DFT results

- OsInGa2 (space group Pmn21, No. 31): evGW0 from r²SCAN Eg^dir (evGW₀) 1.26 eV